DFT results

Task: estimate the r2SCAN meta-GGA result for PtSi4C4Sn (space group P3m1) (+1% biaxial strain in the (11-20) plane).
Answer: cell parameter a 3.205 angstrom, c 14.64 angstrom, density ρ 6.093 g cm⁻³, nearest-neighbor distance averaged over all atoms 1.944 angstrom, shortest bond length from C to its first coordination sphere 1.847 angstrom and distance from C to its farthest first-shell neighbor 1.964 angstrom